- amorphous indium zinc oxide with an atomic In:Zn ratio of 2:1, O atom (bonded to 2 In and 2 Zn; 3.49 Å from the defect) at an O vacancy (charge 0; the missing O was bonded to 1 In and 2 Zn; nearest metals Zn at 1.7 Å, In at 1.8 Å, Zn at 2.4 Å, In at 3.5 Å and In at 3.5 Å): r²SCAN (remark: not checked against measurements; a learned potential made the glass; includes a lasting rearrangement of the glass; with the core hole its sign may differ) O 1s XPS binding energy shift (initial-state approximation) referenced to the mean of all O sites in the defect-free film 0.04 eV, initial-state O 1s core-level binding energy shift relative to the same atom in the defect-free structure -0.11 eV
- MoO(OH)I₂* → MoOI₂* + OH* on Mo(111): harmonic transition-state theory on RPBE//rev-vdW-DF2 log10 k_f(200 °C) in s⁻¹ 11.6, log10 k_f(300 °C) in s⁻¹ 11.9, log10 k_f(400 °C) in s⁻¹ 12.2
- the gas-phase dissociative ionization e⁻ + SbH2(NHtBu) → SbH2 + NHtBu⁺ (rearranged) + 2 e⁻: B2GP-PLYP-D3(BJ)//ωB97X-D3(BJ) (remark: not checked against measurements) thermodynamic threshold energy at 0 K 7.26 eV
- GaN (hexagonal, P63mc) with 6.25% B occupancy on the Ga site (2.7×10²¹ cm⁻³), regularly spaced neutral dopants, constrained to the pristine r2SCAN cell, no SO coupling: LAK on r²SCAN geometries (remark: not checked against measurements) number of itinerant carriers in the host bands per dopant 0.00
- monoclinic zirconium dioxide in P2₁/c, H–Sc defect pair (Hᵢ–Sc_Zr), charge +1, spin 1/2, about C1 symmetry, nucleus: Sc with 7 O at 2.11 to 2.27 Å and 1 H at 2.28 Å, part of the defect, 2.27 Å from the atom with the most spin: PBEsol on HSE06 geometries (remark: a lower, rearranged state exists) ∫(ρ↑ − ρ↓) dV over the atom's Voronoi cell -0.008 electrons
- gaseous NiH2, name: nickel dihydride: binary-encounter-Bethe (BEB) theory on G0W0 levels//ωB97X-D3(BJ) (remark: not checked against measurements; a ground state's spin is unsure) σ_max (total electron-impact ionization) 4.45 Å², electron energy at the ionization cross section maximum 101 eV
- amorphous 1:2:1 indium-gallium-zinc oxide, Ga atom (bonded to 4 O; 3.24 Å from the defect) at an O vacancy holding two H (charge 0; as two H on metals; the missing O was bonded to 1 In, 1 Ga and 1 Zn; nearest metals Zn at 1.8 Å, Ga at 2.1 Å, In at 2.6 Å, Ga at 3.1 Å and Ga at 3.2 Å): r²SCAN (remark: not checked against measurements; a learned potential made the glass; with the core hole its sign may differ) Ga 1s XPS binding energy shift (initial-state approximation) referenced to the mean of all Ga sites in the defect-free film -0.05 eV, initial-state Ga 1s core-level binding energy shift relative to the same atom in the defect-free structure -0.05 eV
- rearranged form of amorphous Si3N4 with NH2 and NH, then modified (added HCl: 0.9 per nm²), recoil ejection of Cl from the surface, kick along the outward normal to the Cl atom, which has 1 Cl-Si bond to the surface and lies 0.42 Å below the highest atom, 1.16 nm² cell at 0 K, one trajectory after a recoil of 6.127 eV: r²SCAN molecular dynamics (remark: the fragment may still share charge with the slab where its flight was stopped; a learned potential made the glass) maximum restoring force on the Cl atom 2.55 eV/Å, chlorine height increase Δh at peak force 0.57 Å, emission angle with respect to the normal at the moment the chlorine escapes the surface 8 degrees, tangential kinetic energy of the chlorine atom as it breaks free of the surface 0.04 eV, substrate kinetic energy as the chlorine atom escapes from the surface 0.14 eV, max atomic displacement (slab atoms, at the time of Cl escape) 0.37 Å